DFT results

With BEEF-vdW on rev-vdW-DF2 geometries, we obtain for an ordered monolayer of C6H6O (R-OH → RO* + ½ H2, R = phenyl) on bare Cu(111) surface (grafting density 4.55 molecules/nm², 2 per simulation cell) (remark: this kind of calculation missed its lab check; such changes were mostly too negative) a work-function modification Δϕ due to the coating of -0.70 eV.
With rev-vdW-DF2, we obtain for an ordered monolayer of the carboxylic acid C12H24O2 (R-COOH → RCOO* + ½ H2, R = undecyl) on bare Mo(110) surface (grafting density 4.77 molecules/nm², 1 per simulation cell) (remark: this kind of calculation missed its lab check; such changes were mostly too negative; a carboxylate has bent over, and binds through its carbon too) a work-function modification Δϕ due to the coating of -0.82 eV.